{"formula": "Cu3Sc2InO6", "sg": "C2/m", "xc": "r²SCAN", "formation enthalpy [eV per atom]": -2.18}
{"formula": "ordered LiIn0.5Al0.5S2", "sg": "I-42m", "xc": "r2SCAN+D3(BJ)-ATM", "formation enthalpy [eV per atom]": -1.36}
{"formula": "CrMo2Ru6Si3", "sg": "Immm", "xc": "GGA-PBEsol", "formation enthalpy [eV per atom]": -0.23}
{"formula": "chalcopyrite ZnSnP2", "sg": "I-42d", "xc": "GAM", "formation enthalpy [eV per atom]": -0.08, "experiment": "formation enthalpy -86.6 kJ/mol, or -0.224 eV/atom"}
{"formula": "Pb3Hg2Se5", "sg": "R3m", "xc": "r2SCAN+rVV10", "formation enthalpy [eV per atom]": -0.31}
{"formula": "Sc3InAlN5", "sg": "I4mm", "xc": "HSE", "formation enthalpy [eV per atom]": -1.37}
{"formula": "HfCuCd", "sg": "P4/nmm", "xc": "AM05", "formation enthalpy [eV per atom]": 0.15}
{"formula": "LiHBrI", "sg": "Pm", "xc": "DFT-LDA", "remark": "doubtful: it includes the strain energy of another functional's geometry", "formation enthalpy [eV per atom]": -0.92}
{"formula": "Ge7Si3", "sg": "R3m", "xc": "optB86b-vdW", "formation enthalpy [eV per atom]": 0.03}
{"formula": "Au3VSe4", "sg": "P-43m", "xc": "GGA-PBEsol", "formation enthalpy [eV per atom]": -0.22}
{"formula": "SrCuF4", "sg": "I4/mcm", "xc": "r2SCAN+D3(BJ)", "remark": "doubtful: it includes the strain energy of another functional's geometry", "formation enthalpy [eV per atom]": -3.07}
{"formula": "ordered BiTe0.5S1.5", "sg": "P1", "xc": "GGA-PBEsol", "formation enthalpy [eV per atom]": -0.23}
{"formula": "SrAu2", "sg": "Fd-3m", "xc": "GGA-PBEsol", "formation enthalpy [eV per atom]": -0.58}
{"formula": "Li2ZnSi", "sg": "F-43m", "xc": "r²SCAN", "formation enthalpy [eV per atom]": -0.31}
{"formula": "InGa2PSb2", "sg": "I-4m2", "xc": "GGA-PBEsol", "formation enthalpy [eV per atom]": -0.11}
{"formula": "ordered Mg0.5Zn0.5Hf1.25Zr0.75", "sg": "Imm2", "xc": "vdW-DF2", "formation enthalpy [eV per atom]": -0.06}
{"formula": "SiTe2", "sg": "I-42d", "xc": "HSE", "remark": "doubtful: it includes the strain energy of another functional's geometry", "formation enthalpy [eV per atom]": -0.10}
{"formula": "Pb3Ge2Se2Te3", "sg": "Imm2", "xc": "r2SCAN+rVV10", "formation enthalpy [eV per atom]": -0.33}
{"formula": "MgSc2Se", "sg": "R-3m", "xc": "r²SCAN", "formation enthalpy [eV per atom]": -0.86}
{"formula": "BaInGeH", "sg": "P3m1", "xc": "vdW-DF-C09", "formation enthalpy [eV per atom]": -0.58}
{"formula": "hexagonal delafossite YCuO2", "xc": "r²SCAN", "formation enthalpy [eV per atom]": -2.60}
{"formula": "Sn3Se4", "sg": "C2/m", "xc": "r²SCAN", "formation enthalpy [eV per atom]": -0.38}
{"formula": "ordered GaP0.2As0.6Sb0.2", "sg": "R3m", "xc": "vdW-DF3-opt2", "formation enthalpy [eV per atom]": -0.26}
{"formula": "LuIn4GaN6", "sg": "C2/m", "xc": "PET-OMAD-S (machine-learned potential)", "formation enthalpy [eV per atom]": -0.17}
{"formula": "La2AlSi2", "sg": "Immm", "xc": "r²SCAN", "formation enthalpy [eV per atom]": -0.69}
{"formula": "ordered Ba0.5Ca0.5N6", "sg": "Pm", "xc": "PBEsol+SOC", "remark": "doubtful: it includes the strain energy of another functional's geometry", "formation enthalpy [eV per atom]": -0.26}
{"formula": "Sr2MgCrO6", "sg": "I4/m", "xc": "GGA-PBEsol", "formation enthalpy [eV per atom]": -2.49}
{"formula": "RbAu3Te2", "sg": "P-3m1", "xc": "HSE", "formation enthalpy [eV per atom]": -0.45}
{"formula": "ordered Na0.5Rb0.5BiTe2", "sg": "C2", "xc": "SG4", "remark": "doubtful: it includes the strain energy of another functional's geometry", "formation enthalpy [eV per atom]": -0.40}
{"formula": "Ta2WRu3", "sg": "Amm2", "xc": "vdW-DF3-opt2", "remark": "doubtful: it includes the strain energy of another functional's geometry", "formation enthalpy [eV per atom]": -0.08}
{"formula": "SrCu2F6", "sg": "P-31m", "xc": "DFT-LDA", "remark": "doubtful: it includes the strain energy of another functional's geometry", "formation enthalpy [eV per atom]": -2.44}
{"formula": "TaRh", "sg": "P21/m", "xc": "HSE", "remark": "doubtful: it includes the strain energy of another functional's geometry", "formation enthalpy [eV per atom]": -0.63}